Computed values

| Formula | Space group | System | Theory | Result |
|---|---|---|---|---|
| Al3CoNi | R3m | Zn_Ni, 25% Zn doping | r2SCAN meta-GGA | N(E) within ~0.4 eV of E_F 0.537 states/eV per atom; spin polarisation in the vicinity of the Fermi level -26.45 %; total spin magnetic moment of the cell 6.168 Bohr magnetons; maximum atom-resolved spin moment 1.730 Bohr magnetons |
| Ba2O6RuTi | P4/mmm | - | RPBE+U | N(E) within ~0.4 eV of E_F 0.381 states/eV per atom |
| Al3Ga3N5P | P3m1 | Pb_Al (site 2 of 3), 1 out of 9 | r2SCAN+rVV10 | N(E) within ~0.4 eV of E_F 0.090 states/eV per atom |
| ClCu2N2Sc | P-6m2 | Sr_Sc, 1 out of 4 | DFT (PBEsol) | N(E) within ~0.4 eV of E_F 0.777 states/eV per atom |